{"formula": "Sn4H8N2S2", "sg": "C2/c", "case": "(001)-plane biaxial strain: +2%", "xc": "DFT-r2SCAN", "hole mass (harmonic mean over directions) [m_e]": 2.695}
{"formula": "AgCa2LiCl6", "sg": "R3", "case": "(0001)-plane biaxial strain: +2%", "xc": "DFT-r2SCAN", "remark": "doubtful", "hole mass (harmonic mean over directions) [m_e]": 3.730}